Computed values

PBEsol+D3(BJ) predicts that monoclinic Cu$_{2}$GeSeTe$_{2}$ (Cm) has a calculated band gap of 0.0 eV.
r2SCAN meta-GGA gives monoclinic ZnInAs$_{2}$ (P2/m) (in the unit cell of InAuAs$_{2}$) a calculated band gap of 0.0 eV.
HSE06+D3(BJ) predicts that rhombohedral Bi$_{3}$AsSe$_{6}$ (R3m) (biaxially strained by +1% in the (0001) plane) has a calculated band gap of 0.5 eV.
HSE12s predicts that monoclinic Al$_{2}$Ag$_{2}$TeSe$_{3}$ (C2) has a calculated band gap of 2.3 eV.
evGW0@r2SCAN predicts that hexagonal yttrium mononitride (P6$_{3}$/mmc) (+3% shear deformation between [1-100] and [11-20]) has a calculated band gap of 1.7 eV. Measurements on unstrained YN (Fm-3m) find a band gap of 1.5 eV.
r2SCAN+rVV10 gives Ca2IrNi (R3m) a calculated band gap of 0.0 eV.
HISS predicts that V5Ni (P2/m) (+1.5% biaxial strain in the (001) plane) has a calculated band gap of 0.0 eV.
DD-r2SCANH predicts that ScZn3AlO6 (R3m) has a calculated band gap of 5.1 eV.
DFT-LDA predicts that orthorhombic Ge$_{2}$N$_{2}$O (Cmc2$_{1}$) (+3% axial strain along [010] at fixed cross-section) has a calculated band gap of 2.7 eV.
r2SCAN meta-GGA gives tetragonal Cu$_{2}$AgPTe$_{4}$ (I-42m) (remark: doubtful: the gap is so narrow that the bands may be crossed or inverted) a calculated band gap of 0.0 eV.
HSE12s gives monoclinic NbW$_{2}$Ta (Pm) a calculated band gap of 0.0 eV.
rev-vdW-DF2 gives trigonal SnHf$_{2}$S$_{2}$Se$_{4}$ (P3m1) a calculated band gap of 0.3 eV.
HSE12s gives rhombohedral tungsten disulphide (+4.5% (0001) biaxial strain, out-of-plane dimension fixed) a calculated band gap of 0.6 eV. Measurements on unstrained WS2 (3R, R3m) find an optical gap of 2.07 eV.
HISS gives orthorhombic PtV$_{5}$ (Cmmm) a calculated band gap of 0.0 eV.
HSE06 hybrid DFT gives hexagonal Al$_{2}$ScB$_{6}$ (P6/mmm) a calculated band gap of 0.0 eV.
N12 gives tetragonal CuAlTi$_{2}$ (P4/mmm) a calculated band gap of 0.0 eV.
HSE06 hybrid DFT predicts that monoclinic ZnHg$_{3}$SeTe$_{3}$ (Cm) has a calculated band gap of 0.2 eV.
DFT (PBEsol) predicts that Nb3Ga2 (P4/mbm) has a calculated band gap of 0.0 eV.
HSE06 hybrid DFT gives orthorhombic RuPdCaSi$_{2}$ (F222) a calculated band gap of 0.0 eV.
DFT-LDA gives orthorhombic TlRbGeCl$_{5}$Br (Imm2) a calculated band gap of 1.4 eV.
rSCAN predicts that rhombohedral SnScO$_{2}$ (R-3m) has a calculated band gap of 0.0 eV.
r2SCAN meta-GGA predicts that orthorhombic VCaO$_{3}$ (Cmcm) has a calculated band gap of 1.6 eV.
DFT-LDA predicts that hexagonal PdCaO$_{3}$ (P6$_{3}$22) has a calculated band gap of 1.6 eV.
AM05 gives orthorhombic Ag$_{2}$RuW (Ama2) a calculated band gap of 0.0 eV.